{"compound": "zinc blende AlN with Mg on 4.17% of the cation sites and V on 2.08% of the cation sites", "system": "stress-free, one quasi-random Al45Mg2VN48 cell", "method": "r2SCAN meta-GGA", "remark": "not checked against measurements", "a-axis length [Å]": 4.386}
{"compound": "SiH2(a) → SiH(a) + H(a) on the Mo(110) facet", "method": "harmonic transition-state theory on r2SCAN+rVV10//rev-vdW-DF2", "remark": "the same calculation in rev-vdW-DF2 missed its lab check on barriers", "log10 k_fwd (s⁻¹) at 200 °C": 11.3, "log10 k_fwd (s⁻¹) at 300 °C": 11.5, "log10 k_fwd (s⁻¹) at 400 °C": 11.7, "base-10 logarithm of the per-site reverse rate constant in s⁻¹ at 300 °C and unit coverages": 8.0}
{"compound": "bare Ru(0001) slab", "system": "reaction [C4H9S]* + Hf(NO3)4 → NO3* + [C4H9S]Hf(NO3)3 at a full inhibitor layer of butanethiol (bound by BuSH → C4H9S* + ½ H2; 5.7 per nm²), less one molecule per cell,, 1.57 nm² supercell, gas pressure 10 Pa", "method": "transition-state theory on optB88-vdW//r2SCAN+rVV10", "remark": "not checked against measurements; from a constrained structure, not a true saddle; the adsorbed precursor is ionized, so this holds only at about one per cell; the top may be a constrained point on the way into the layer; with estimated vibrations", "log10 of the net turnover frequency in s⁻¹ at 150 °C, neglecting competing reactions": -17.3, "log10 of the net turnover frequency in s⁻¹ at 250 °C, neglecting competing reactions": -12.4, "log10 of the net turnover frequency in s⁻¹ at 350 °C, neglecting competing reactions": -9.6}
{"compound": "alpha-quartz SiO2", "system": "point defect Te_O, net magnetization 1 μB (q = +1), 0 μB (q = 0)", "method": "HISS", "remark": "such values missed their lab check", "Franck–Condon relaxation energy in charge state +1 after a vertical transition from charge state 0 [eV]": 0.96, "dimensionless Huang–Rhys coupling constant S for the defect relaxing in charge state +1 from its charge 0 geometry": 21, "effective phonon energy at charge +1, +1/0 configuration coordinate [meV]": 35, "Franck–Condon relaxation energy in charge state 0 after a vertical transition from charge state +1 [eV]": 0.99, "dimensionless Huang–Rhys coupling constant S for the defect relaxing in charge state 0 from its charge +1 geometry": 21, "effective phonon energy at charge 0, +1/0 configuration coordinate [meV]": 36}
{"compound": "180° (100) wall between ferroelectric domains of Pca21 orthorhombic ZrO2", "system": "+1% biaxial strain orthogonal to the polarization axis, tetragonal pattern maintained and polar layers in register", "method": "r2SCAN+rVV10", "average bond length of Zr in the domain interior [Å]": 2.170, "average zirconium bond length at the domain wall [Å]": 2.168, "mean Zr bond length at the transition state for domain-wall motion [Å]": 2.181}
{"compound": "nitrogen substituting for oxygen in amorphous InGaZnO4 with a low density of 5.24 g/cm³", "system": "averaged over sites, Fermi level at EC, chemical potentials from ½N2 and ½O2", "method": "r2SCAN meta-GGA", "remark": "a learned potential made the glass; not checked against measurements, and a related check on crystals missed; a single hole may be bound too weakly", "defect formation energy, q = 0 [eV]": 4.49}
{"compound": "substrate-free HfO2 film 8 cation layers thick, cut parallel to the (001) plane of the monoclinic P21/c crystal", "system": "2 O removed per 26 Å² of each surface, with 2 F added in place of each", "method": "one-shot HSE06 on r2SCAN+rVV10 orbitals and geometries", "remark": "not checked against measurements; the k-mesh can miss a band edge", "bulk-referenced electron affinity (average of the two surfaces) [eV]": 4.46}
{"compound": "TaP", "space_group": "I41md", "system": "free-standing 1.09 nm thick (112) film, 10 atomic layers, unlike faces with the top one Ta-terminated", "method": "r2SCAN meta-GGA", "remark": "this method missed its lab check on elements' work functions; magnetic here, unlike the bulk, perhaps spuriously", "(Φ_top + Φ_bottom)/2 [eV]": 4.15}
{"compound": "β-Si3N4", "space_group": "P63/m", "system": "Si on N's site, on the N site with 3 Si neighbours at a mean 1.73 Å, net spin 1 μB at charge +2 and 0 μB at charge +1", "method": "HISS", "remark": "this method missed its lab check", "ε(+1/+2) − Ev [eV]": 0.59, "Ec − ε(+1/+2) [eV]": 6.04}
{"compound": "gas-phase dissociation BCl(NEtMe)⁻ → BCl⁻ + NEtMe", "method": "ωB97M-V//ωB97X-D3(BJ)", "remark": "not checked against measurements", "reaction energy for dissociation at 0 K [eV]": 4.31}
{"compound": "HfO2:Sc (Pca2₁, 6.25% cation-site substitution, 1.56% of O sites vacant for charge balance)", "system": "cell and ions relaxed to zero stress, single Hf30Sc2O63 SQS cell", "method": "DFT (PBEsol)", "remark": "not checked against measurements", "average ion-clamped dielectric constant ε∞": 5.10}
{"compound": "OSG network (SiCOH) of composition Si32C16O48H32 whose bridging units are 25% CH2", "system": "one HF molecule, bottleneck in one cell, ring of 9 Si + 3 C + 6 O, center 1.52 Å from the closest atom of the pristine glass, closest contact d(F–H) = 2.17 Å", "method": "transition-state theory on r2SCAN+rVV10", "remark": "not checked against measurements; the glass is a bond-switching model; may hold only below about 10^2 Pa; uncertain by an order of magnitude or more; a real film may be far more permeable", "common logarithm of that cell's permeation coefficient in mol/(m s Pa) for a dilute gas at 25 °C": -11.7}
{"compound": "*CHNH → *CNH + *H on the Co/Si-terminated CoSi(100) facet", "method": "optB88-vdW//rev-vdW-DF2", "remark": "not checked against measurements", "reaction energy with each species adsorbed separately [eV]": 0.29}
{"compound": "SrTiO3 perovskite", "system": "(110) film at +3% biaxial strain, space group Cc, pseudocubic axes a ≤ b, single domain at 0 K and fixed strain", "method": "r2SCAN+rVV10 with PBEsol's Born charges and ε∞", "remark": "this method missed its lab check; the cell is polar, so this may be a frozen ferroelectric's response; omits the quantum motion that keeps real SrTiO3 non-polar", "static relative permittivity εr (lowest principal value)": 42.2, "intermediate principal static dielectric constant": 79.6, "largest eigenvalue of the static dielectric tensor": 126}
{"compound": "Si", "system": "Zn_Si–O_i complex, charge 0, C2v symmetry, local vibrational mode: the only one", "method": "r2SCAN meta-GGA", "Δω_harm (¹⁶O → ¹⁸O at the defect O) [1/cm]": -33.5}
{"compound": "Al2O3(0001) (α phase, clean surface)", "system": "ordered monolayer of the thiol C11H22S (R-SH → RS* + H*, R = undec-10-enyl, H* on a surface anion), areal density 2.56 nm⁻², 1-molecule supercell", "method": "BEEF-vdW on rev-vdW-DF2 geometries", "remark": "this kind of calculation missed its lab check; such changes were mostly too negative", "work function shift relative to the uncoated surface, from the vacuum potential step in the absence of band bending [eV]": 0.77}